According to RPBE+D3, rhombohedral SICl in No. 148 has an electron band mass of 2.08 mₑ. According to rSCAN, rhombohedral ScAl₃O₆ in No. 146 (-1.5% biaxial strain in the (0001) plane) has an electron band mass of 2.60 mₑ.